Relaxed structures from a DFT study of Sr on Zr's site next to Ta on Zr's site in ZrO2 (P21/c)

They can include metastable forms and reference structures, such as a clean host or a free molecule. Learned potentials proposed many of the starting structures, and made any amorphous part.

A periodic cell (O96SrTaZr46, charge -1), relaxed in HSE06:
144
Lattice="-4.2653 -10.3944 -5.2491 4.2653 -10.3944 5.2491 -11.1837 5.1972 5.2491" pbc="T T T"
Zr -3.351 -10.179 -3.713
O -4.949 -9.073 -2.7
O -4.49 -11.729 -2.46
O -4.484 -6.546 -2.516
O -2.61 -14.699 -1.837
O -7.764 -9.497 -1.847
O -2.596 -9.506 -1.827
O -2.656 -4.388 -1.802
Zr -6.05 -10.618 -1.523
Zr -6.051 -5.419 -1.537
Zr -3.813 -13.214 -1.098
Zr -8.959 -8.017 -1.104
Zr -3.826 -8.028 -1.1
O -2.085 -17.322 -0.805
O -7.257 -12.101 -0.797
O -2.095 -12.103 -0.789
O -12.389 -6.915 -0.804
O -7.248 -6.909 -0.8
O -2.09 -6.947 -0.811
O -5.386 -14.322 -0.123
O -0.234 -14.286 -0.127
O -0.178 -9.164 -0.092
O -10.521 -9.137 -0.129
O -5.404 -9.14 -0.105
O -5.415 -3.952 -0.109
O -0.221 -3.973 -0.112
O -10.503 -3.933 -0.118
O -0.09 -19.367 0.047
O -4.929 -11.663 0.135
O -10.068 -6.463 0.128
O -4.92 -6.475 0.102
O -3.054 -13.888 0.792
O -8.204 -8.68 0.795
O -3.083 -8.696 0.782
O -13.231 -3.543 0.789
O -8.207 -3.471 0.81
O -3.1 -3.522 0.86
Zr -1.311 -17.978 1.1
Zr -6.5 -12.777 1.1
Zr -1.341 -12.77 1.103
Zr -11.646 -7.585 1.089
Zr -6.494 -7.581 1.091
Zr -1.373 -7.576 1.092
Zr -11.619 -2.379 1.104
Zr -6.489 -2.375 1.095
Zr -1.35 -2.402 1.091
Zr -4.251 -15.367 1.532
Zr 0.904 -15.362 1.531
Zr -9.401 -10.171 1.532
Zr -4.263 -10.184 1.533
Ta 0.907 -10.148 1.493
Zr -9.396 -4.979 1.529
Zr -4.278 -4.995 1.525
Zr 0.907 -4.983 1.516
Zr -4.241 0.221 1.514
O -2.551 -16.48 1.826
O -7.69 -11.28 1.835
O -2.572 -11.316 1.842
O -12.813 -6.103 1.848
O -7.679 -6.07 1.807
O -2.555 -6.098 1.832
O -7.695 -0.883 1.83
O -2.537 -0.887 1.822
O -0.803 -9.101 2.398
O -0.683 -14.254 2.497
O -5.817 -14.25 2.507
O -5.831 -9.061 2.513
O -10.968 -9.046 2.503
O -10.957 -3.859 2.524
O -5.83 -3.862 2.506
O -0.67 -3.883 2.508
O -5.824 1.333 2.492
O -0.19 -11.698 2.705
O -5.365 -6.547 2.723
O -0.229 -6.543 2.741
O -5.368 -1.334 2.741
O -5.353 -16.931 2.751
O -10.5 -11.665 2.759
O -5.371 -11.727 2.753
O -10.493 -6.528 2.761
O -10.499 -1.339 2.75
O 1.38 -9.477 3.253
O -8.626 -14.714 3.43
O -3.497 -14.7 3.425
O -8.643 -9.501 3.42
O -3.509 -9.514 3.424
O -8.643 -4.312 3.431
O -3.517 -4.333 3.44
O -8.652 0.9 3.413
Zr -6.93 -15.81 3.729
Zr -12.077 -10.601 3.732
Zr -6.924 -10.602 3.727
Zr -1.775 -10.606 3.699
Zr -12.079 -5.427 3.719
Zr -6.925 -5.414 3.711
Zr -1.796 -5.407 3.721
Zr -12.09 -0.227 3.722
Zr -6.947 -0.213 3.713
Zr -9.827 -8.014 4.148
Zr -4.694 -8.009 4.147
Zr 0.424 -7.978 4.148
Zr -9.84 -2.812 4.142
Zr -4.696 -2.824 4.148
Zr -9.877 2.409 4.144
Zr -9.8 -13.196 4.166
Zr -4.685 -13.204 4.154
Zr 0.461 -13.226 4.178
O -8.096 -6.946 4.402
O -2.976 -6.919 4.444
O 2.15 -12.324 4.499
O -8.11 -12.085 4.462
O -2.974 -12.102 4.454
O -8.134 -1.716 4.46
O -6.274 -9.11 5.142
O -1.116 -9.118 5.112
O -6.272 -3.928 5.113
O -5.797 -6.44 5.314
O -0.654 -11.653 5.358
O -10.952 -11.594 5.365
O -5.787 -11.639 5.368
O -10.969 -6.41 5.393
O -0.668 -6.446 5.374
O -10.953 -1.291 5.371
O -5.804 -1.261 5.373
O -10.855 3.842 5.496
O -9.085 -8.685 6.049
O -3.943 -8.676 6.043
O 1.247 -8.722 5.996
O -3.929 -3.486 6.032
O -9.053 1.663 6.028
O -9.109 -3.53 6.07
Zr -7.365 -7.561 6.331
Zr -2.234 -7.571 6.35
Zr -7.337 -2.356 6.359
Zr -5.144 -10.158 6.787
Zr -5.134 -4.984 6.774
O -8.745 -6.065 6.851
O -8.569 -11.292 7.072
O -3.386 -6.061 7.063
O -8.579 -0.916 7.093
O -6.564 -3.728 7.695
O -6.748 -9.086 7.759
O -6.151 -6.618 7.853
Sr -7.84 -5.322 9.014

A periodic cell (O96SrTaZr46, charge -2, net moment 1 μB), relaxed in HSE06:
144
Lattice="-4.2653 -10.3944 -5.2491 4.2653 -10.3944 5.2491 -11.1837 5.1972 5.2491" pbc="T T T"
Zr -3.35 -10.18 -3.712
O -4.951 -9.076 -2.702
O -4.489 -11.727 -2.459
O -4.487 -6.555 -2.515
O -2.614 -14.7 -1.827
O -7.768 -9.505 -1.837
O -2.597 -9.506 -1.825
O -2.654 -4.386 -1.806
Zr -6.049 -10.617 -1.522
Zr -6.047 -5.419 -1.541
Zr -3.812 -13.21 -1.093
Zr -8.96 -8.017 -1.1
Zr -3.819 -8.028 -1.096
O -2.076 -17.347 -0.825
O -7.252 -12.107 -0.802
O -2.106 -12.09 -0.785
O -12.38 -6.915 -0.805
O -7.242 -6.918 -0.811
O -2.094 -6.939 -0.805
O -5.384 -14.321 -0.122
O -0.248 -14.301 -0.127
O -0.204 -9.156 -0.1
O -10.525 -9.137 -0.123
O -5.403 -9.139 -0.108
O -5.414 -3.953 -0.112
O -0.224 -3.969 -0.107
O -10.502 -3.937 -0.118
O -0.092 -19.372 0.044
O -4.932 -11.659 0.137
O -10.061 -6.464 0.121
O -4.92 -6.473 0.103
O -3.057 -13.875 0.801
O -8.208 -8.678 0.797
O -3.087 -8.689 0.791
O -13.233 -3.545 0.79
O -8.208 -3.467 0.813
O -3.102 -3.52 0.865
Zr -1.315 -17.985 1.096
Zr -6.501 -12.776 1.1
Zr -1.327 -12.754 1.097
Zr -11.644 -7.582 1.09
Zr -6.494 -7.583 1.089
Zr -1.356 -7.581 1.099
Zr -11.617 -2.381 1.111
Zr -6.492 -2.371 1.095
Zr -1.352 -2.398 1.09
Zr -4.247 -15.363 1.529
Zr 0.904 -15.365 1.525
Zr -9.407 -10.178 1.535
Zr -4.26 -10.181 1.54
Ta 0.86 -10.156 1.528
Zr -9.394 -4.981 1.527
Zr -4.276 -4.997 1.527
Zr 0.905 -4.978 1.519
Zr -4.245 0.224 1.517
O -2.543 -16.469 1.812
O -7.69 -11.281 1.827
O -2.572 -11.303 1.841
O -12.813 -6.101 1.85
O -7.669 -6.062 1.792
O -2.549 -6.094 1.833
O -7.69 -0.87 1.822
O -2.536 -0.881 1.82
O -0.683 -14.264 2.492
O -5.814 -14.248 2.507
O -5.839 -9.059 2.507
O -10.971 -9.043 2.507
O -0.874 -9.047 2.479
O -10.955 -3.863 2.524
O -5.828 -3.86 2.504
O -0.674 -3.875 2.512
O -5.826 1.338 2.507
O -5.347 -16.931 2.749
O -0.215 -11.732 2.716
O -10.488 -6.527 2.74
O -5.363 -6.548 2.723
O -0.218 -6.524 2.742
O -5.367 -1.332 2.74
O -10.501 -11.665 2.763
O -5.375 -11.729 2.755
O -10.5 -1.337 2.753
O 1.317 -9.548 3.326
O -8.618 -14.709 3.431
O -3.499 -14.708 3.43
O -8.645 -9.515 3.413
O -3.535 -9.533 3.443
O -8.641 -4.324 3.425
O -3.519 -4.336 3.444
O -8.654 0.898 3.42
Zr -6.927 -15.809 3.726
Zr -12.08 -10.608 3.732
Zr -6.926 -10.599 3.729
Zr -1.771 -10.599 3.702
Zr -12.067 -5.427 3.728
Zr -6.926 -5.421 3.715
Zr -1.797 -5.409 3.721
Zr -12.086 -0.228 3.723
Zr -6.946 -0.211 3.714
Zr -9.836 -8.013 4.15
Zr 0.407 -7.99 4.141
Zr -4.699 -2.823 4.149
Zr -9.877 2.413 4.143
Zr -9.802 -13.195 4.165
Zr -4.684 -13.201 4.156
Zr 0.459 -13.229 4.174
Zr -4.703 -8.013 4.154
Zr -9.834 -2.825 4.159
O -8.083 -6.969 4.371
O -2.974 -6.925 4.443
O -8.127 -1.717 4.439
O 2.148 -12.325 4.501
O -8.109 -12.088 4.465
O -2.974 -12.11 4.454
O -6.261 -9.13 5.135
O -1.132 -9.12 5.146
O -6.264 -3.93 5.107
O -10.938 -6.459 5.348
O -5.791 -6.438 5.312
O -0.655 -11.653 5.363
O -10.952 -11.603 5.366
O -5.786 -11.649 5.375
O -0.67 -6.442 5.374
O -10.951 -1.283 5.372
O -5.804 -1.263 5.368
O -10.858 3.846 5.495
O -9.083 -8.721 6.026
O 1.231 -8.704 6.017
O -3.927 -3.485 6.032
O -9.057 1.676 6.037
O -3.949 -8.663 6.058
O -9.096 -3.498 6.055
Zr -7.394 -7.525 6.342
Zr -7.366 -2.372 6.347
Zr -2.233 -7.571 6.352
Zr -5.154 -10.152 6.788
O -8.681 -6.098 6.842
Zr -5.137 -4.987 6.774
O -8.572 -11.305 7.079
O -3.376 -6.048 7.058
O -8.57 -0.892 7.081
O -6.556 -3.724 7.695
O -6.751 -9.081 7.767
O -6.11 -6.615 7.871
Sr -7.842 -5.323 8.992

A periodic cell (O96SrTaZr46, charge -1), relaxed in DD-r2SCAN (20.6% exact exchange):
144
Lattice="-4.2734 -10.3983 -5.2344 4.2734 -10.3983 5.2344 -11.1317 5.1992 5.2344" pbc="T T T"
Zr -3.355 -10.189 -3.702
O -4.951 -9.072 -2.686
O -4.477 -11.736 -2.46
O -4.472 -6.552 -2.515
O -2.627 -14.732 -1.806
O -7.765 -9.527 -1.82
O -2.614 -9.539 -1.796
O -2.678 -4.425 -1.768
Zr -6.035 -10.617 -1.52
Zr -6.036 -5.415 -1.531
Zr -3.806 -13.213 -1.094
Zr -8.937 -8.014 -1.099
Zr -3.818 -8.026 -1.096
O -2.059 -17.361 -0.829
O -7.218 -12.133 -0.819
O -2.07 -12.135 -0.809
O -2.062 -6.981 -0.833
O -12.337 -6.943 -0.822
O -7.21 -6.937 -0.819
O -5.376 -14.33 -0.116
O -0.238 -14.298 -0.117
O -0.183 -9.172 -0.081
O -10.496 -9.144 -0.121
O -5.394 -9.146 -0.099
O -5.404 -3.956 -0.104
O -0.224 -3.98 -0.101
O -10.479 -3.937 -0.11
O -0.093 -19.379 0.052
O -4.905 -11.665 0.128
O -10.029 -6.463 0.122
O -4.896 -6.474 0.097
O -3.06 -13.866 0.814
O -8.194 -8.657 0.817
O -3.09 -8.669 0.805
O -13.207 -3.517 0.813
O -8.196 -3.448 0.83
O -3.113 -3.481 0.886
Zr -1.303 -17.991 1.097
Zr -6.474 -12.786 1.097
Zr -1.33 -12.78 1.1
Zr -11.605 -7.593 1.088
Zr -6.468 -7.588 1.09
Zr -1.361 -7.583 1.088
Zr -11.576 -2.384 1.103
Zr -6.463 -2.382 1.092
Zr -1.339 -2.408 1.088
Zr -4.233 -15.378 1.527
Zr 0.908 -15.375 1.529
Zr -9.368 -10.18 1.528
Zr -4.245 -10.192 1.529
Ta 0.91 -10.158 1.492
Zr -9.362 -4.986 1.526
Zr -4.258 -4.999 1.52
Zr 0.91 -4.991 1.514
Zr -4.224 0.216 1.509
O -2.516 -16.459 1.797
O -7.64 -11.257 1.807
O -2.537 -11.293 1.814
O -12.749 -6.08 1.822
O -2.517 -6.067 1.801
O -7.63 -6.047 1.783
O -7.644 -0.859 1.804
O -2.498 -0.858 1.787
O -0.797 -9.094 2.401
O -5.797 -14.253 2.507
O -0.676 -14.256 2.499
O -5.81 -9.061 2.513
O -10.933 -9.048 2.505
O -10.921 -3.859 2.525
O -5.81 -3.861 2.506
O -0.664 -3.879 2.508
O -5.803 1.337 2.493
O -5.318 -16.94 2.737
O -10.45 -11.673 2.746
O -5.336 -11.734 2.739
O -0.17 -11.704 2.687
O -5.33 -6.55 2.711
O -10.443 -6.534 2.748
O -0.209 -6.546 2.727
O -10.449 -1.342 2.738
O -5.331 -1.336 2.726
O 1.36 -9.523 3.271
O -8.605 -14.745 3.443
O -3.49 -14.732 3.438
O -8.622 -9.53 3.435
O -3.503 -9.544 3.437
O -8.621 -4.34 3.446
O -8.628 0.875 3.425
O -3.512 -4.362 3.454
Zr -6.893 -15.812 3.72
Zr -12.025 -10.602 3.723
Zr -6.887 -10.601 3.718
Zr -1.753 -10.604 3.69
Zr -12.026 -5.424 3.711
Zr -6.89 -5.412 3.705
Zr -1.774 -5.404 3.711
Zr -12.039 -0.222 3.714
Zr -6.909 -0.209 3.704
Zr -4.655 -13.204 4.142
Zr -9.783 -8.012 4.14
Zr -4.665 -8.007 4.136
Zr 0.44 -7.98 4.133
Zr -9.796 -2.809 4.134
Zr -4.666 -2.821 4.136
Zr -9.832 2.415 4.134
Zr -9.759 -13.197 4.155
Zr 0.478 -13.223 4.162
O -8.046 -12.118 4.428
O -2.927 -12.133 4.419
O -8.037 -6.975 4.372
O -2.93 -6.947 4.409
O -8.076 -1.741 4.428
O 2.194 -12.371 4.452
O -6.241 -9.117 5.136
O -1.101 -9.124 5.106
O -6.24 -3.933 5.106
O -0.621 -11.654 5.334
O -10.889 -11.601 5.345
O -5.738 -11.64 5.348
O -5.752 -6.441 5.297
O -10.905 -6.41 5.375
O -0.637 -6.447 5.352
O -10.892 -1.29 5.35
O -5.757 -1.261 5.352
O -10.794 3.846 5.474
O -3.924 -8.654 6.047
O 1.248 -8.699 6
O -3.91 -3.462 6.037
O -9.017 1.686 6.035
O -9.053 -8.66 6.06
O -9.079 -3.506 6.081
Zr -7.317 -7.569 6.318
Zr -2.2 -7.579 6.332
Zr -7.29 -2.363 6.342
Zr -5.101 -10.167 6.769
O -8.672 -6.038 6.81
Zr -5.094 -4.99 6.757
O -8.495 -11.267 7.03
O -3.331 -6.038 7.022
O -8.507 -0.892 7.053
O -6.703 -9.086 7.745
O -6.521 -3.728 7.681
O -6.098 -6.621 7.831
Sr -7.785 -5.322 8.994

A periodic cell (O96SrTaZr46, charge -2, net moment 1 μB), relaxed in DD-r2SCAN (20.6% exact exchange):
144
Lattice="-4.2734 -10.3983 -5.2344 4.2734 -10.3983 5.2344 -11.1317 5.1992 5.2344" pbc="T T T"
Zr -3.354 -10.189 -3.702
O -4.953 -9.076 -2.69
O -4.478 -11.734 -2.46
O -4.476 -6.561 -2.515
O -2.631 -14.733 -1.798
O -7.77 -9.535 -1.811
O -2.614 -9.537 -1.795
O -2.676 -4.421 -1.774
Zr -6.034 -10.616 -1.519
Zr -6.032 -5.416 -1.536
Zr -3.806 -13.21 -1.09
Zr -8.938 -8.014 -1.097
Zr -3.812 -8.026 -1.094
O -2.053 -17.384 -0.849
O -7.213 -12.139 -0.825
O -2.083 -12.122 -0.804
O -2.07 -6.97 -0.827
O -12.329 -6.942 -0.823
O -7.205 -6.945 -0.83
O -5.375 -14.329 -0.115
O -0.252 -14.311 -0.119
O -0.209 -9.161 -0.092
O -10.5 -9.143 -0.115
O -5.394 -9.145 -0.102
O -5.404 -3.956 -0.107
O -0.227 -3.975 -0.097
O -10.478 -3.94 -0.111
O -0.096 -19.384 0.048
O -4.908 -11.662 0.13
O -10.022 -6.463 0.115
O -4.897 -6.472 0.097
O -3.062 -13.856 0.82
O -8.197 -8.654 0.818
O -3.093 -8.663 0.811
O -13.208 -3.519 0.812
O -8.197 -3.443 0.832
O -3.114 -3.481 0.891
Zr -1.307 -17.998 1.093
Zr -6.474 -12.786 1.097
Zr -1.317 -12.767 1.095
Zr -11.603 -7.589 1.089
Zr -6.468 -7.589 1.088
Zr -1.346 -7.587 1.094
Zr -11.574 -2.386 1.109
Zr -6.465 -2.377 1.092
Zr -1.342 -2.404 1.086
Zr -4.23 -15.375 1.524
Zr 0.907 -15.378 1.522
Zr -9.373 -10.186 1.53
Zr -4.242 -10.189 1.535
Ta 0.865 -10.163 1.528
Zr -9.36 -4.987 1.523
Zr -4.257 -5 1.522
Zr 0.908 -4.986 1.515
Zr -4.229 0.218 1.512
O -2.51 -16.451 1.784
O -7.64 -11.258 1.798
O -2.539 -11.282 1.813
O -12.749 -6.078 1.824
O -2.514 -6.065 1.802
O -7.621 -6.039 1.768
O -2.498 -0.852 1.786
O -7.641 -0.846 1.796
O -5.793 -14.251 2.507
O -0.677 -14.27 2.492
O -5.816 -9.059 2.507
O -10.936 -9.045 2.508
O -0.867 -9.038 2.48
O -10.919 -3.862 2.524
O -5.808 -3.859 2.503
O -0.668 -3.872 2.511
O -5.805 1.342 2.507
O -5.313 -16.939 2.735
O -10.451 -11.672 2.75
O -5.34 -11.735 2.741
O -0.2 -11.744 2.703
O -5.328 -6.552 2.71
O -10.439 -6.533 2.729
O -0.198 -6.527 2.727
O -10.45 -1.339 2.74
O -5.332 -1.334 2.726
O 1.298 -9.587 3.342
O -8.597 -14.739 3.443
O -3.492 -14.739 3.442
O -8.624 -9.544 3.426
O -8.619 -4.35 3.438
O -8.63 0.875 3.431
O -3.526 -9.561 3.455
O -3.514 -4.365 3.457
Zr -6.89 -15.81 3.716
Zr -12.028 -10.608 3.721
Zr -6.89 -10.598 3.72
Zr -1.748 -10.598 3.692
Zr -12.015 -5.424 3.72
Zr -6.891 -5.418 3.707
Zr -1.775 -5.406 3.711
Zr -12.036 -0.222 3.714
Zr -6.908 -0.206 3.704
Zr -4.654 -13.201 4.144
Zr -9.79 -8.01 4.141
Zr -4.672 -8.011 4.142
Zr 0.422 -7.991 4.127
Zr -4.669 -2.819 4.137
Zr -9.832 2.419 4.133
Zr -9.76 -13.196 4.153
Zr 0.474 -13.227 4.159
Zr -9.79 -2.821 4.151
O -8.024 -6.996 4.34
O -8.046 -12.119 4.43
O -2.929 -12.139 4.419
O -2.929 -6.952 4.408
O -8.067 -1.741 4.406
O 2.189 -12.369 4.457
O -6.229 -9.135 5.129
O -1.117 -9.126 5.139
O -6.231 -3.934 5.1
O -0.622 -11.654 5.34
O -10.891 -11.609 5.345
O -10.882 -6.456 5.331
O -5.746 -6.44 5.295
O -5.757 -1.262 5.347
O -5.738 -11.65 5.354
O -0.639 -6.444 5.351
O -10.89 -1.281 5.351
O -10.798 3.851 5.472
O -9.05 -8.698 6.034
O 1.233 -8.681 6.02
O -3.907 -3.461 6.036
O -9.021 1.7 6.043
O -3.929 -8.643 6.061
O -9.059 -3.476 6.06
Zr -2.2 -7.579 6.335
Zr -7.344 -7.534 6.327
Zr -7.317 -2.378 6.33
Zr -5.111 -10.161 6.769
O -8.607 -6.077 6.803
Zr -5.096 -4.992 6.756
O -8.499 -11.282 7.038
O -3.322 -6.026 7.018
O -8.498 -0.867 7.04
O -6.512 -3.724 7.68
O -6.706 -9.081 7.753
O -6.056 -6.618 7.848
Sr -7.789 -5.322 8.972

A periodic cell (O96SrTaZr46, charge -1), relaxed in r2SCAN:
144
Lattice="-4.2817 -10.4501 -5.2588 4.2817 -10.4501 5.2588 -11.1779 5.2251 5.2588" pbc="T T T"
Zr -3.364 -10.236 -3.721
O -4.969 -9.118 -2.701
O -4.487 -11.795 -2.471
O -4.482 -6.586 -2.526
O -2.634 -14.809 -1.809
O -7.791 -9.577 -1.824
O -2.621 -9.59 -1.799
O -2.686 -4.45 -1.772
Zr -6.053 -10.674 -1.524
Zr -6.053 -5.447 -1.537
Zr -3.82 -13.283 -1.101
Zr -8.97 -8.059 -1.107
Zr -3.832 -8.07 -1.104
O -2.066 -17.452 -0.839
O -7.242 -12.197 -0.828
O -2.075 -12.199 -0.818
O -12.379 -6.981 -0.83
O -7.235 -6.975 -0.828
O -2.068 -7.019 -0.842
O -5.399 -14.402 -0.118
O -0.243 -14.37 -0.119
O -10.537 -9.19 -0.122
O -5.417 -9.193 -0.101
O -0.187 -9.218 -0.082
O -10.521 -3.957 -0.112
O -5.426 -3.977 -0.105
O -0.228 -4 -0.103
O -0.097 -19.477 0.049
O -4.92 -11.722 0.129
O -10.061 -6.494 0.123
O -4.91 -6.506 0.098
O -3.073 -13.931 0.823
O -8.225 -8.697 0.825
O -3.103 -8.708 0.813
O -13.256 -3.53 0.823
O -8.226 -3.462 0.838
O -3.125 -3.494 0.896
Zr -1.307 -18.077 1.104
Zr -6.496 -12.845 1.104
Zr -1.333 -12.839 1.107
Zr -11.645 -7.626 1.096
Zr -6.49 -7.622 1.096
Zr -1.366 -7.616 1.095
Zr -11.616 -2.391 1.11
Zr -6.485 -2.39 1.099
Zr -1.344 -2.416 1.095
Zr -4.252 -15.45 1.532
Zr 0.907 -15.447 1.534
Zr -9.404 -10.226 1.533
Zr -4.264 -10.238 1.534
Ta 0.913 -10.205 1.497
Zr -9.4 -5.006 1.531
Zr -4.278 -5.02 1.524
Zr 0.909 -5.011 1.519
Zr -4.243 0.222 1.514
O -2.527 -16.538 1.8
O -7.67 -11.311 1.811
O -2.548 -11.344 1.816
O -12.795 -6.106 1.826
O -7.66 -6.074 1.787
O -2.529 -6.093 1.804
O -7.674 -0.86 1.808
O -2.509 -0.859 1.791
O -0.806 -9.136 2.413
O -5.824 -14.323 2.518
O -0.685 -14.326 2.509
O -10.978 -9.093 2.516
O -5.837 -9.105 2.523
O -10.967 -3.877 2.536
O -5.837 -3.88 2.516
O -0.673 -3.897 2.519
O -5.831 1.344 2.504
O -0.171 -11.765 2.701
O -5.348 -6.583 2.724
O -0.21 -6.578 2.741
O -5.351 -1.344 2.74
O -5.338 -17.025 2.751
O -5.355 -11.793 2.753
O -10.487 -11.733 2.76
O -10.48 -6.568 2.763
O -10.486 -1.349 2.751
O 1.361 -9.577 3.291
O -8.663 0.877 3.447
O -8.642 -14.823 3.465
O -3.508 -14.808 3.458
O -8.657 -9.581 3.456
O -3.52 -9.594 3.458
O -8.656 -4.364 3.466
O -3.529 -4.387 3.475
Zr -6.921 -15.895 3.739
Zr -12.072 -10.66 3.743
Zr -6.913 -10.658 3.738
Zr -1.762 -10.661 3.709
Zr -12.072 -5.455 3.731
Zr -6.917 -5.443 3.723
Zr -1.783 -5.434 3.73
Zr -12.085 -0.228 3.733
Zr -6.937 -0.215 3.723
Zr 0.432 -8.024 4.148
Zr -9.8 -13.266 4.173
Zr -4.679 -13.274 4.16
Zr 0.472 -13.292 4.18
Zr -9.825 -8.057 4.157
Zr -4.688 -8.052 4.152
Zr -9.839 -2.828 4.151
Zr -4.689 -2.839 4.153
Zr -9.874 2.423 4.152
O -8.08 -12.181 4.444
O -2.942 -12.196 4.434
O -8.072 -7.011 4.389
O -2.946 -6.984 4.424
O -8.11 -1.752 4.445
O 2.197 -12.435 4.469
O -1.116 -9.17 5.129
O -6.272 -3.953 5.129
O -6.274 -9.162 5.159
O -5.776 -6.473 5.322
O -10.932 -11.658 5.372
O -5.762 -11.697 5.374
O -0.627 -11.712 5.36
O -0.643 -6.478 5.378
O -10.947 -6.441 5.402
O -10.934 -1.295 5.376
O -5.781 -1.267 5.378
O -10.836 3.867 5.499
O 1.243 -8.738 6.033
O -9.093 -8.7 6.092
O -3.946 -8.694 6.08
O -9.118 -3.521 6.115
O -3.932 -3.476 6.07
O -9.057 1.698 6.069
Zr -7.349 -7.604 6.348
Zr -2.214 -7.612 6.364
Zr -7.322 -2.369 6.373
Zr -5.13 -10.213 6.798
O -8.708 -6.067 6.839
Zr -5.122 -5.011 6.785
O -8.535 -11.32 7.058
O -3.353 -6.066 7.051
O -8.547 -0.893 7.081
O -6.559 -3.748 7.716
O -6.74 -9.131 7.781
O -6.125 -6.655 7.869
Sr -7.82 -5.354 9.034

A periodic cell (O96SrTaZr46, charge -2, net moment 1 μB), relaxed in r2SCAN:
144
Lattice="-4.2817 -10.4501 -5.2588 4.2817 -10.4501 5.2588 -11.1779 5.2251 5.2588" pbc="T T T"
Zr -3.362 -10.236 -3.72
O -4.97 -9.121 -2.704
O -4.487 -11.793 -2.471
O -4.485 -6.595 -2.525
O -2.639 -14.811 -1.801
O -7.793 -9.583 -1.817
O -2.621 -9.59 -1.798
O -2.683 -4.448 -1.776
Zr -6.052 -10.673 -1.523
Zr -6.049 -5.447 -1.542
Zr -3.82 -13.28 -1.097
Zr -8.971 -8.059 -1.104
Zr -3.825 -8.071 -1.101
O -2.059 -17.476 -0.859
O -7.238 -12.201 -0.833
O -2.085 -12.189 -0.814
O -12.373 -6.98 -0.831
O -7.23 -6.981 -0.838
O -2.072 -7.012 -0.837
O -5.398 -14.402 -0.116
O -0.256 -14.383 -0.121
O -10.54 -9.19 -0.117
O -5.416 -9.191 -0.103
O -0.204 -9.212 -0.089
O -10.52 -3.96 -0.112
O -5.427 -3.978 -0.108
O -0.231 -3.996 -0.099
O -0.099 -19.482 0.046
O -4.922 -11.719 0.131
O -10.055 -6.495 0.117
O -4.91 -6.504 0.097
O -3.075 -13.921 0.83
O -8.227 -8.696 0.825
O -3.103 -8.706 0.817
O -13.257 -3.532 0.823
O -8.228 -3.459 0.84
O -3.126 -3.494 0.899
Zr -1.31 -18.084 1.1
Zr -6.497 -12.845 1.105
Zr -1.321 -12.826 1.103
Zr -11.644 -7.623 1.096
Zr -6.49 -7.622 1.095
Zr -1.35 -7.619 1.101
Zr -11.614 -2.393 1.115
Zr -6.489 -2.385 1.099
Zr -1.346 -2.412 1.094
Zr -4.248 -15.447 1.529
Zr 0.907 -15.449 1.528
Zr -9.41 -10.232 1.536
Zr -4.261 -10.235 1.541
Ta 0.871 -10.209 1.529
Zr -9.398 -5.008 1.529
Zr -4.277 -5.021 1.526
Zr 0.907 -5.006 1.521
Zr -4.248 0.224 1.516
O -2.521 -16.531 1.788
O -7.67 -11.311 1.804
O -2.548 -11.334 1.816
O -12.795 -6.104 1.828
O -7.652 -6.069 1.774
O -2.526 -6.091 1.805
O -2.509 -0.854 1.79
O -7.671 -0.849 1.802
O -5.821 -14.322 2.518
O -0.685 -14.337 2.504
O -10.982 -9.091 2.518
O -5.845 -9.103 2.519
O -0.873 -9.092 2.483
O -10.965 -3.881 2.536
O -5.836 -3.878 2.513
O -0.677 -3.89 2.522
O -5.832 1.348 2.516
O -5.333 -17.025 2.748
O -0.191 -11.798 2.711
O -10.476 -6.567 2.744
O -5.347 -6.584 2.723
O -0.204 -6.561 2.742
O -5.35 -1.341 2.739
O -5.359 -11.795 2.755
O -10.489 -11.732 2.763
O -10.486 -1.347 2.753
O 1.307 -9.635 3.346
O -8.658 -9.591 3.448
O -8.635 -14.817 3.465
O -3.509 -14.816 3.461
O -3.542 -9.609 3.474
O -8.654 -4.375 3.458
O -3.531 -4.388 3.477
O -8.665 0.876 3.453
Zr -6.919 -15.894 3.735
Zr -12.075 -10.666 3.742
Zr -6.916 -10.654 3.74
Zr -1.756 -10.656 3.71
Zr -12.061 -5.456 3.74
Zr -6.917 -5.449 3.727
Zr -1.785 -5.436 3.731
Zr -12.081 -0.228 3.734
Zr -6.937 -0.212 3.724
Zr 0.415 -8.033 4.142
Zr -9.801 -13.265 4.171
Zr -4.678 -13.272 4.161
Zr 0.469 -13.297 4.176
Zr -9.834 -8.055 4.159
Zr -4.696 -8.056 4.159
Zr -9.832 -2.839 4.164
Zr -4.693 -2.837 4.154
Zr -9.876 2.426 4.15
O -8.08 -12.182 4.446
O -2.945 -12.203 4.435
O -8.06 -7.029 4.364
O -2.945 -6.989 4.425
O -8.102 -1.755 4.426
O 2.192 -12.432 4.474
O -6.262 -3.954 5.122
O -6.265 -9.178 5.154
O -1.13 -9.171 5.159
O -5.764 -6.471 5.319
O -10.934 -11.666 5.371
O -5.762 -11.705 5.379
O -0.628 -11.712 5.365
O -10.918 -6.482 5.363
O -0.643 -6.476 5.377
O -10.93 -1.289 5.377
O -5.781 -1.268 5.373
O -10.84 3.871 5.498
O 1.232 -8.727 6.046
O -9.094 -8.733 6.072
O -3.951 -8.684 6.093
O -9.105 -3.498 6.1
O -3.929 -3.475 6.07
O -9.062 1.712 6.076
Zr -7.376 -7.565 6.356
Zr -2.214 -7.613 6.366
Zr -7.349 -2.384 6.362
Zr -5.141 -10.207 6.799
O -8.666 -6.093 6.832
Zr -5.126 -5.013 6.784
O -3.345 -6.056 7.048
O -8.536 -11.333 7.065
O -8.539 -0.87 7.07
O -6.552 -3.744 7.717
O -6.743 -9.124 7.788
O -6.092 -6.649 7.885
Sr -7.824 -5.352 9.015
